Crystal, System, Theory, Average Fermi velocity [×10⁵ m/s]
CsCl-type RuTi, r2SCAN structure, HSE, 8.09